Computed values

Crystal & Case & Method & Remark & Energy relative to the polar Pca21 phase [meV per formula unit] \\
\hline
vacancy-compensated Cr-doped ZrO$_2$ (monoclinic, P21/c) with 6.25% Cr on cation sites and 1.56% vacancies on O sites & fully relaxed, single Zr$_{30}$Cr$_2$O$_{63}$ SQS & r²SCAN & not checked against measurements & -48.5 \\
non-polar orthorhombic Hf$_{0.25}$Zr$_{0.75}$O$_2$ (space group Pbcn) & fully relaxed, single Zr$_{24}$Hf$_8$O$_{64}$ SQS & HSE06 on r2SCAN+rVV10 geometries & not checked against measurements & 31.9 \\
tetragonal (P42/nmc) Hf0.5Zr0.5O2 with Ca on 6.25% of the cation sites and compensating vacancies on 3.12% of the O sites & stress-free, one quasi-random Hf15Zr15Ca2O62 cell & r2SCAN+rVV10 & this method missed its lab check; the tetragonal cell is distorted, and is tetragonal only on average & -20.3 \\
tetragonal (P42/nmc) Hf0.5Zr0.5O2 with Ce on 3.12% of the cation sites & stress-free, one quasi-random Zr16Hf15CeO64 cell & GGA-PBEsol & the same calculation in r2SCAN+rVV10 missed its lab check & 42.6 \\
monoclinic P21/c phase of HfO$_2$ with 12.5% of its cations replaced by cerium atoms grouped on neighbouring sites & Hf$_{28}$Ce$_4$O$_{64}$ supercell, cell shape and volume relaxed to zero stress & r2SCAN+rVV10 & not checked against measurements & -13.5 \\
monoclinic P21/c ZrO$_2$ co-doped with La (6.25%) and Ta (6.25%) on the cation sublattice & fully relaxed, single Zr$_{28}$La$_2$Ta$_2$O$_{64}$ SQS & DFT-LDA & not checked against measurements & -20.6 \\
P42/nmc-phase ZrO$_2$ whose cation sites are 6.25% Ni and whose O sites are 3.12% vacant, the vacancies compensating the dopant & fully relaxed, single Zr$_{30}$Ni$_2$O$_{62}$ SQS & HSE06 on r2SCAN+rVV10 geometries & the same calculation in r2SCAN+rVV10 missed its lab check & -10.0 \\
zinc-doped ZrO$_2$, antipolar orthorhombic phase (Pbca), 6.25% of cation sites doped, 3.12% of oxygen sites vacant as compensation & fully relaxed, single Zr$_{30}$Zn$_2$O$_{62}$ SQS & GGA-PBEsol & not checked against measurements & -6.0 \\
antipolar orthorhombic (Pbca) HfO2 with Al on 12.5% of the cation sites and F on 6.25% of the anion sites & stress-free, one quasi-random Hf28Al4O60F4 cell & GGA-PBEsol & not checked against measurements; a more distorted form of the stress-free polar phase is lower & -2.0 \\
antipolar orthorhombic ZrO$_2$ (Pbca) with 6.25 cat.% Gd, 6.25 cat.% Sc and charge-compensating oxygen vacancies (3.12% of O sites) & fully relaxed, single Zr$_{28}$Gd$_2$Sc$_2$O$_{62}$ SQS & GGA-PBEsol & not checked against measurements; a more distorted form of the stress-free polar phase is lower & -4.0 \\
lutetium-doped ZrO$_2$, antipolar orthorhombic phase (Pbca), 6.25% of cation sites doped, 1.56% of oxygen sites vacant as compensation & fully relaxed, single Zr$_{30}$Lu$_2$O$_{63}$ SQS & r2SCAN+rVV10 & not checked against measurements & -9.7 \\
antipolar orthorhombic Hf$_{0.5}$Zr$_{0.5}$O$_2$ (Pbca) with 6.25 cat.% La, 6.25 cat.% Sc and charge-compensating oxygen vacancies (3.12% of O sites) & fully relaxed, single Hf$_{14}$Zr$_{14}$La$_2$Sc$_2$O$_{62}$ SQS & GGA-PBEsol & not checked against measurements; the polar phase is strongly distorted & -0.9 \\
vacancy-compensated Sc-doped ZrO$_2$ (monoclinic, P21/c) with 12.5% Sc on cation sites and 3.12% vacancies on O sites & fully relaxed, single Zr$_{28}$Sc$_4$O$_{62}$ SQS & DFT-LDA & not checked against measurements; the polar phase is strongly distorted & -27.7 \\
antipolar orthorhombic (Pbca) Hf0.5Zr0.5O2 with Co on 6.25% of the cation sites and compensating vacancies on 3.12% of the O sites & stress-free, one quasi-random Hf15Zr15Co2O62 cell & r²SCAN & not checked against measurements & -10.8 \\
antipolar orthorhombic (Pbca) HfO2 with In on 12.5% of the cation sites and compensating vacancies on 3.12% of the O sites & stress-free, one quasi-random Hf28In4O62 cell & HSE06 on r2SCAN+rVV10 geometries & not checked against measurements & -6.7 \\
Hf$_{0.5}$Zr$_{0.5}$O$_2$, tetragonal, S.G. P42/nmc, cation sites 12.5% La and 12.5% Nb & fully relaxed, single Hf$_{12}$Zr$_{12}$La$_4$Nb$_4$O$_{64}$ SQS & r2SCAN+rVV10 & this method missed its lab check & -39.3 \\
antipolar orthorhombic (Pbca) HfO$_2$ co-doped with 12.5 cat.% Gd and 12.5 cat.% Ta & fully relaxed, single Hf$_{24}$Gd$_4$Ta$_4$O$_{64}$ SQS & HSE06 on r2SCAN+rVV10 geometries & not checked against measurements & -7.8 \\
yttrium–cerium co-doped tetragonal Hf$_{0.5}$Zr$_{0.5}$O$_2$ (P42/nmc), on 6.25% and 3.12% of cation sites respectively, with 1.56% of O sites vacant as compensation & fully relaxed, single Zr$_{15}$Hf$_{14}$Y$_2$CeO$_{63}$ SQS & HSE06 on r2SCAN+rVV10 geometries & the same calculation in r2SCAN+rVV10 missed its lab check & 16.5 \\
lanthanum–titanium co-doped tetragonal HfO$_2$ (P42/nmc), on 12.5% and 6.25% of cation sites respectively, with 3.12% of O sites vacant as compensation & fully relaxed, single Hf$_{26}$La$_4$Ti$_2$O$_{62}$ SQS & HSE06 on r2SCAN+rVV10 geometries & the same calculation in r2SCAN+rVV10 missed its lab check; the polar phase is strongly distorted; the tetragonal cell is distorted, and is tetragonal only on average & -22.4 \\
tetragonal (P42/nmc) HfO2 with Y on 12.5% of the cation sites and compensating vacancies on 3.12% of the O sites, with the dopants filling adjacent cation planes in turn, normal to the polar phase's a axis & Hf$_{28}$Y$_4$O$_{62}$ supercell, cell shape and volume relaxed to zero stress & HSE06 on r2SCAN+rVV10 geometries & the same calculation in r2SCAN+rVV10 missed its lab check; the tetragonal cell is distorted, and is tetragonal only on average & -19.0 \\
tetragonal (P42/nmc) ZrO2 with Al on 6.25% of the cation sites, Ge on 3.12% of the cation sites and compensating vacancies on 1.56% of the O sites & stress-free, one quasi-random Zr29Al2GeO63 cell & DFT-LDA & the same calculation in r2SCAN+rVV10 missed its lab check; the polar phase is strongly distorted & -31.1 \\
P42/nmc-phase ZrO$_2$ whose cation sites are 6.25% Be and whose O sites are 3.12% vacant, the vacancies compensating the dopant & fully relaxed, single Zr$_{30}$Be$_2$O$_{62}$ SQS & HSE06 on r2SCAN+rVV10 geometries & the same calculation in r2SCAN+rVV10 missed its lab check & -28.7 \\
non-polar orthorhombic (Pbcn) HfO2 with Gd on 6.25% of the cation sites and Ta on 6.25% of the cation sites & stress-free, one quasi-random Hf28Gd2Ta2O64 cell & GGA-PBEsol & not checked against measurements & 58.3 \\
antipolar orthorhombic Hf$_{0.5}$Zr$_{0.5}$O$_2$ (Pbca) with 6.25 cat.% Gd, 3.12 cat.% Ge and charge-compensating oxygen vacancies (1.56% of O sites) & fully relaxed, single Zr$_{15}$Hf$_{14}$Gd$_2$GeO$_{63}$ SQS & GGA-PBEsol & not checked against measurements & -8.1 \\